Calculations on diffusion of the Ti self-interstitial along the Σ5 (310)[001] symmetric tilt grain boundary in rock-salt TiN with PBEsol (remark: not checked against measurements) yield an energy barrier to migration along [001] of 2.75 eV, an energy barrier to migration along [1-30] of 2.53 eV, a lowest-direction migration energy relative to bulk of 2.44 eV and a migration barrier in the easiest direction minus the bulk's, plus the segregation energy of -5.52 eV.

With binary-encounter-Bethe (BEB) theory on Hartree-Fock orbitals with an ωB97M-V threshold, we obtain for gaseous V(NtBu)H3 (name: (tert-butylimido)trihydridovanadium) (remark: not checked against measurements; its ionization threshold is unsure) a maximum total ionisation cross section by electron impact of 16.9 Å² and an energy of the electron-impact ionisation cross-section maximum of 77 eV.

With harmonic transition-state theory on rev-vdW-DF2, we obtain for the reaction RhCp(CO)2* → Rh(CO)2* + (Cp)* on Rh(211) precovered with 1.7 (Cp) per nm² (1.78 nm² cell) (remark: this method missed its lab check on clean surfaces' barriers; the layer rearranges into a higher form than its reference, and a lower one may exist; the search may have missed a lower arrangement of the layer; may be too fast, as any rise to the separated fragments isn't counted) a base-10 logarithm of the reaction probability per incident gas molecule at 300 °C, if not blocked by the layer of 0.0.

Calculations on an O vacancy with added 2 H near the interface of amorphous ZrO2 on amorphous Al2O3 (0.1 Å into the amorphous Al2O3 from interface 1) with r2SCAN (remark: one site in one model; a metastable level in HSE06; the same calculation in HSE06 missed its lab check) yield a thermodynamic transition level ε(+1/0) relative to the valence band maximum of amorphous ZrO2 of 2.06 eV.

With r2SCAN+rVV10, we obtain for reconstructed clean C54-TiSi2(001) after adsorption of 7.7 O per nm² (1.57 nm^2 surface supercell) (remark: a rebuilt layer, which a real surface needn't reach; from a provisional projection) a mean ICOHP prior to modification of the retained back-bonds to Si and Ti neighbours, for surface Ti later bound to 1 newly introduced O of -1.75 eV and an average ICOHP per intact back bond to Si or Ti on the modified surface, for surface Ti coordinated by 1 added O of -1.61 eV.

Calculations on the band of the O-H stretch of OH bonded to Si (one mode per cell) at the reacting site before the step Sn-O-H* + HfCl4 → Sn-O-HfCl3* + HCl (earlier: SnCl4 binds at O-H and loses Cl as HCl, then H2O replaces the grafted group's Cl with OH, releasing HCl (three times)) on α-cristobalite SiO2(101) surface with 4.9 single silanol groups per nm² (supercell cross-section 1.6 nm²) with rev-vdW-DF2 yield an average length of the bonds undergoing the stretching vibration of 0.974 Å.

With r2SCAN, we obtain for an O atom (neighbours Ga at 1.83 Å (which has 4 O), Zn at 1.89 Å (3 O), Zn at 2.06 Å (4 O); 3.32 Å from the defect) at an O vacancy (charge 0; the missing O was bonded to 2 Ga and 1 Zn; nearest metals Ga at 1.2 Å, Ga at 1.5 Å, Zn at 2.7 Å, Ga at 3.5 Å and Zn at 3.6 Å) in a-GaZnO (Ga:Zn = 2:1) (remark: not checked against measurements; a learned potential made the glass; includes a lasting rearrangement of the glass; with the core hole its sign may differ) an initial-state ΔBE(O 1s) vs. the O mean in the defect-free film of -0.42 eV and an initial-state ΔBE(O 1s) vs. the same atom without the defect of 0.36 eV.

With rev-vdW-DF2//r2SCAN+rVV10, we obtain for the reaction 1/2 Cl2(g) → Cl(surface) on initially unpassivated, dimerized germanium (100) in the buckled p(2×2) structure, after adsorbing 7.8 chlorine atoms per nm² (1.28 nm^2 surface supercell) (remark: r2SCAN+rVV10 missed its lab check on metals; a rebuilt layer, which a real surface needn't reach) an avg. reaction energy, zero to current coverage of -1.76 eV and an average reaction energy from 6.2 per nm² to this coverage of -0.99 eV.